Cu₇O₄(TeO₄)₂(SO₄)₂ in P1̄, No. 2 | r²SCAN | Cu 3d partial density of states at the Fermi level per eV per Cu atom 0.27 | Te 5s partial density of states at the Fermi level per eV per Te atom 0.019 | Te 5p partial density of states at the Fermi level per eV per Te atom 0.060 | S 3p partial density of states at the Fermi level per eV per S atom 0.003 | O 2p partial density of states at the Fermi level per eV per O atom 0.18
FeRuAl₂ in P4/mmm, No. 123 | r²SCAN | Fe 3d partial density of states at the Fermi level per eV per Fe atom 1.06 | Ru 4d partial density of states at the Fermi level per eV per Ru atom 0.42 | Al 3p partial density of states at the Fermi level per eV per Al atom 0.11
Y₅Sn₂Bi₂ in Cmce, No. 64 | r²SCAN+rVV10 | Y 4d partial density of states at the Fermi level per eV per Y atom 0.93 | Sn 5s partial density of states at the Fermi level per eV per Sn atom 0.007 | Sn 5p partial density of states at the Fermi level per eV per Sn atom 0.098 | Bi 6s partial density of states at the Fermi level per eV per Bi atom 0.007 | Bi 6p partial density of states at the Fermi level per eV per Bi atom 0.051
Ca₃Pt₄Si₂ in C2/m, No. 12 | r²SCAN | Ca 3d partial density of states at the Fermi level per eV per Ca atom 0.29 | Pt 5d partial density of states at the Fermi level per eV per Pt atom 0.27 | Si 3p partial density of states at the Fermi level per eV per Si atom 0.70
La₂MgRh₅B₂ in P4/mbm, No. 127 | r²SCAN | La 5d partial density of states at the Fermi level per eV per La atom 0.24 | La 4f partial density of states at the Fermi level per eV per La atom 0.035 | Rh 4d partial density of states at the Fermi level per eV per Rh atom 0.33 | B 2p partial density of states at the Fermi level per eV per B atom 0.23
NbMnGa in Imma, No. 74 | r²SCAN | Nb 4d partial density of states at the Fermi level per eV per Nb atom 0.45 | Mn 3d partial density of states at the Fermi level per eV per Mn atom 0.37 | Ga 4s partial density of states at the Fermi level per eV per Ga atom 0.012 | Ga 4p partial density of states at the Fermi level per eV per Ga atom 0.11
Sc₅CP₂ in Pbam, No. 55 | r²SCAN | Sc 3d partial density of states at the Fermi level per eV per Sc atom 0.77 | C 2p partial density of states at the Fermi level per eV per C atom 0.092 | P 3p partial density of states at the Fermi level per eV per P atom 0.044
Sr₂LaPt in P4/nmm, No. 129 | r²SCAN | Sr 4d partial density of states at the Fermi level per eV per Sr atom 0.74 | La 5d partial density of states at the Fermi level per eV per La atom 0.53 | La 4f partial density of states at the Fermi level per eV per La atom 0.063 | Pt 5d partial density of states at the Fermi level per eV per Pt atom 0.041